Q: What does r2SCAN give for Rb2KAsCl3F3 (Fmm2) (remark: doubtful: the cell and its end members may not have kept one structure)?
A: The E<sub>mix</sub> (ref. Rb<sub>2</sub>KAsF<sub>6</sub> and Rb<sub>2</sub>KAsCl<sub>6</sub>, both Fm-3m) is 1.470 meV atom⁻¹.